Calculated properties

| formula | case | theory | remark | energy change of the surface reaction, each species adsorbed on its own [eV] |
|---|---|---|---|---|
| reaction HCOOH* → COOH* + H* on Ru(0001) precovered with 1.3 COD per nm² | 1.59 nm² cell, cod: 1,5-cyclooctadiene | RPBE//rev-vdW-DF2 | not checked against measurements | -0.77 |